Simulation summary

[HSE06] TaW2Mo (space group C2/m): heat of formation = -0.09 eV/atom